Within r²SCAN, the (0001) surface of Ag3Cu in P63/mmc (9.1 Å film) is found to have a D(E) averaged from about 0.2 eV below to about 0.2 eV above EF of 0.193 states/eV per atom.
The (100) surface of RhCoP in P4/nmm (14.0 Å film) was studied in HSE, where its D(E) averaged from about 0.2 eV below to about 0.2 eV above EF equals 0.485 states/eV per atom.
Within r²SCAN, the (100) Ga2NbTa2 surface in P4/mbm, tetragonal (slab thickness = 10.3 Å) is found to have a D(E) averaged from about 0.2 eV below to about 0.2 eV above EF of 0.648 states/eV per atom.
The (100) surface of IrRh2Zn in I4/mmm (7.6 Å film) was studied in r2SCAN+rVV10, where its D(E) averaged from about 0.2 eV below to about 0.2 eV above EF equals 1.021 states/eV per atom.
Within GGA-PBEsol, the (11-20) BiLa2Te surface in R-3m, rhombohedral (slab thickness = 4.6 Å) is found to have a D(E) averaged from about 0.2 eV below to about 0.2 eV above EF of 0.777 states/eV per atom.
the (101) Cu4Pd5 surface in I4/mmm, tetragonal (slab thickness = 6.7 Å) was studied in HSE, where its D(E) averaged from about 0.2 eV below to about 0.2 eV above EF equals 0.393 states/eV per atom.
the (11-20) IrZrAs surface in P-6m2, hexagonal (slab thickness = 8.7 Å) was studied in r²SCAN, where its D(E) averaged from about 0.2 eV below to about 0.2 eV above EF equals 0.546 states/eV per atom.
Ag3Hf in P4/nmm, tetragonal was studied in GGA-PBEsol, where its D(E) averaged from about 0.2 eV below to about 0.2 eV above EF equals 0.358 states/eV per atom, its arithmetic mean of the Voigt and Reuss shear moduli equals 34.68 GPa, its Young's modulus (Voigt–Reuss–Hill average) equals 94.89 GPa, its elastic stiffness constant C11 equals 147.6 GPa, its elastic stiffness constant C12 equals 99.57 GPa and its elastic stiffness constant C13 equals 114.6 GPa.
the (110) Cu6Ag surface in Immm, orthorhombic (slab thickness = 6.3 Å) was studied in DFT-LDA, where its D(E) averaged from about 0.2 eV below to about 0.2 eV above EF equals 0.334 states/eV per atom.
Within PBEsol+D3(BJ), Sn2In4Au3 in I-4m2, tetragonal (remark: doubtful) is found to have a D(E) averaged from about 0.2 eV below to about 0.2 eV above EF of 0.326 states/eV per atom.
The (11-20) surface of Zr4C3P in R-3m (8.4 Å film) was studied in r²SCAN, where its D(E) averaged from about 0.2 eV below to about 0.2 eV above EF equals 0.283 states/eV per atom.
Within HSE, the (100) CoLaBC surface in P4/nmm, tetragonal (slab thickness = 9.3 Å) (remark: doubtful: the cells may be in different spin or electronic states, so their differences needn't come from the stated change) is found to have a D(E) averaged from about 0.2 eV below to about 0.2 eV above EF of 0.120 states/eV per atom, an electron spin polarization in an energy window around EF of 45.42 % and a maximum atom-resolved spin moment of 1.749 μB.